Zr3Mn3Ge2Si, (10-10) film, about 11 Å thick (on the ordered crystal's own axes), with Ga for the outermost Ge; r²SCAN; DOS within ~0.2 eV of EF: 0.563 states/eV per atom; DOS spin polarization near EF: 3.50 %; maximum atom-resolved spin moment: 3.348 μB